At the DFT-r2SCAN level, Rb₂AgZrOF₅ (No. 107) shows a hole mass (harmonic mean over directions) of 1.671 m_e.
According to PET-MAD-S 1.6 (machine-learned potential), ordered Mg₀.₅Zn₀.₅O (No. 59) ((100)-plane biaxial strain: +1%) has a volume of 9.7 Å³/atom.
At the rSCAN level, TiMo₂Cr (No. 123) shows a density of states within about 0.2 eV of the Fermi level of 0.762 states/eV per atom and a mean Fermi velocity of 5.163 10⁵ m/s.
At the DFT-PBEsol level, ZrPt₅Sb (No. 123) shows a volume of 17.4 Å³/atom.
At the r2SCAN+SOC level, W₂TaMo₃ (No. 35) shows a formation energy of -0.04 eV/atom.
At the LDA (VWN) level, Ti₃Nb₂Co (No. 123) shows a density of states within about 0.4 eV of the Fermi level of 1.251 states/eV per atom.
At the DFT-r2SCAN level, Ca2PtAuP2 (P-6m2) (+1.5% biaxial strain in the (001) plane) shows a lowest optical phonon at the zone centre (negative if imaginary) of 51.16 cm⁻¹.
According to DFT-HSE06, ZrCoZn (No. 63) (-1.6% uniaxial strain parallel to [001]) has a volume of 15.1 Å³/atom.